Calculated properties

PET-OMat-S (machine-learned potential) run on ordered Mg₀.₅Zn₀.₅S₀.₂₅Te₀.₇₅ in Pm, point defect V_Te[0] (site 2 of 3), 32 atoms per supercell, pure elements as reference finished: ΔEf = 2.95 eV
DFT (PBEsol) run on Pd₃Al in P4/mbm, point defect Al_Pd[0] (12-fold site), supercell size: 32 atoms, chemical potential limit: Pd-rich finished: ΔEf = 1.49 eV
r2SCAN meta-GGA run on Mg₅LaAg₄ in P4/mmm, point defect Agᵢ[0], 40 atoms per supercell, pure elements as reference finished: ΔEf = 0.69 eV
PET-MAD-S 1.6 (machine-learned potential) run on Cs₂ZnF₅ in P4/mmm, point defect V_F[0] (5-fold site), 32 atoms per supercell, pure elements as reference finished: ΔEf = 0.66 eV
SevenNet-l3i5 (machine-learned potential) run on Th3P4-type hafnium(IV) nitride, point defect Hᵢ[0], supercell size: 28 atoms, chemical potential limit: N-rich finished: ΔEf = 1.29 eV
DFT-LDA run on Ag₃PSe₄ in P-43n, point defect Oᵢ[0], 32 atoms per supercell, pure elements as reference (remark: doubtful: it includes the strain energy of another functional's geometry) finished: ΔEf = 0.06 eV
optB88-vdW run on TiNb₂Ru₄Al in R-3m, point defect Ti_Nb[0], 32 atoms per supercell, pure elements as reference (remark: doubtful: it includes the strain energy of another functional's geometry) finished: ΔEf = -1.29 eV
HSE06 hybrid DFT run on CsKCdSn in Amm2, neutral K-on-Cs antisite, 32-atom cell, from the pure elements (remark: doubtful: it includes the strain energy of another functional's geometry) finished: ΔEf = -0.06 eV
SG4 run on Hf₂MoN₃ in P-6m2, point defect Nᵢ[0], 48 atoms per supercell, pure elements as reference (remark: doubtful: it includes the strain energy of another functional's geometry) finished: ΔEf = 1.53 eV
vdW-DF2 run on K₂CdSn in Cmcm, point defect Cdᵢ[0], 32 atoms per supercell, pure elements as reference (remark: doubtful: it includes the strain energy of another functional's geometry) finished: ΔEf = 0.94 eV
DFT (PBEsol) run on Pt₁₂Pd₃Ga in P4/mmm, point defect Pd_Pt[0] (site 3 of 5), 32 atoms per supercell, pure elements as reference finished: ΔEf = -0.02 eV
PET-OMAD-S (machine-learned potential) run on ordered AlP₀.₂₅Sb₀.₇₅ in R3m, point defect Sb_P[0], 32 atoms per supercell, pure elements as reference finished: ΔEf = 0.48 eV